{"formula": "monoclinic GaInZn11", "sg": "#12", "xc": "r²SCAN", "partial DOS of Zn 3d states at E_F per eV and Zn atom": 0.007, "partial DOS of In 5s states at E_F per eV and In atom": 0.14, "partial DOS of In 5p states at E_F per eV and In atom": 0.26, "partial DOS of Ga 4s states at E_F per eV and Ga atom": 0.080, "partial DOS of Ga 4p states at E_F per eV and Ga atom": 0.39}
{"formula": "tetragonal Sc4Sr2As3O2", "sg": "#139", "xc": "r²SCAN", "partial DOS of Sr 4d states at E_F per eV and Sr atom": 0.36, "partial DOS of Sc 3d states at E_F per eV and Sc atom": 0.77, "partial DOS of As 4s states at E_F per eV and As atom": 0.003, "partial DOS of As 4p states at E_F per eV and As atom": 0.048, "partial DOS of O 2p states at E_F per eV and O atom": 0.045}
{"formula": "hexagonal Mg4Y3", "sg": "#176", "xc": "r²SCAN", "partial DOS of Y 4d states at E_F per eV and Y atom": 1.29}
{"formula": "tetragonal Ga4Au3ScLa2", "sg": "#115", "xc": "r²SCAN", "partial DOS of La 5d states at E_F per eV and La atom": 0.65, "partial DOS of La 4f states at E_F per eV and La atom": 0.10, "partial DOS of Sc 3d states at E_F per eV and Sc atom": 0.90, "partial DOS of Au 5d states at E_F per eV and Au atom": 0.11, "partial DOS of Ga 4s states at E_F per eV and Ga atom": 0.030, "partial DOS of Ga 4p states at E_F per eV and Ga atom": 0.51}
{"formula": "cubic GaIrCrTi", "sg": "#216", "xc": "r²SCAN", "partial DOS of Ti 3d states at E_F per eV and Ti atom": 0.64, "partial DOS of Cr 3d states at E_F per eV and Cr atom": 1.27, "partial DOS of Ir 5d states at E_F per eV and Ir atom": 0.30, "partial DOS of Ga 4s states at E_F per eV and Ga atom": 0.012, "partial DOS of Ga 4p states at E_F per eV and Ga atom": 0.052}
{"formula": "tetragonal GaZn3Ca2Ge4", "sg": "#115", "xc": "r²SCAN", "partial DOS of Ca 3d states at E_F per eV and Ca atom": 0.11, "partial DOS of Zn 3d states at E_F per eV and Zn atom": 0.008, "partial DOS of Ga 4s states at E_F per eV and Ga atom": 0.085, "partial DOS of Ga 4p states at E_F per eV and Ga atom": 0.088, "partial DOS of Ge 4s states at E_F per eV and Ge atom": 0.038, "partial DOS of Ge 4p states at E_F per eV and Ge atom": 0.19}
{"formula": "HoNiO3", "sg": "Pnma", "xc": "r2SCAN+U", "partial DOS of Ho 5d states at E_F per eV and Ho atom": 0.014, "partial DOS of Ni 3d states at E_F per eV and Ni atom": 0.18, "partial DOS of O 2p states at E_F per eV and O atom": 0.13}
{"formula": "tetragonal Ir2TaZrSr", "sg": "#119", "xc": "r²SCAN", "partial DOS of Sr 4d states at E_F per eV and Sr atom": 0.38, "partial DOS of Zr 4d states at E_F per eV and Zr atom": 0.68, "partial DOS of Ta 5d states at E_F per eV and Ta atom": 0.91, "partial DOS of Ir 5d states at E_F per eV and Ir atom": 0.21}
{"formula": "monoclinic Al2Rh4La3", "sg": "#12", "xc": "r²SCAN", "partial DOS of La 5d states at E_F per eV and La atom": 0.61, "partial DOS of La 4f states at E_F per eV and La atom": 0.060, "partial DOS of Rh 4d states at E_F per eV and Rh atom": 0.29, "partial DOS of Al 3p states at E_F per eV and Al atom": 0.42}
{"formula": "orthorhombic Ru5VTa2", "sg": "#55", "xc": "r²SCAN", "partial DOS of Ta 5d states at E_F per eV and Ta atom": 0.17, "partial DOS of V 3d states at E_F per eV and V atom": 0.32, "partial DOS of Ru 4d states at E_F per eV and Ru atom": 0.36}
{"formula": "tetragonal AuPd6Co", "sg": "#123", "xc": "r²SCAN", "partial DOS of Co 3d states at E_F per eV and Co atom": 1.06, "partial DOS of Pd 4d states at E_F per eV and Pd atom": 0.95, "partial DOS of Au 5d states at E_F per eV and Au atom": 0.23}
{"formula": "V6MoFe", "sg": "Cmmm", "xc": "r²SCAN", "partial DOS of V 3d states at E_F per eV and V atom": 1.04, "partial DOS of Mo 4d states at E_F per eV and Mo atom": 0.46, "partial DOS of Fe 3d states at E_F per eV and Fe atom": 0.60}